Cs2MgCdAsP in I212121 by SCAN (remark: doubtful: it includes the strain energy of another functional's geometry) → alloy formation enthalpy from the P-4m2 parent compounds Cs2MgCdP2 and Cs2MgCdAs2 1.900 meV/atom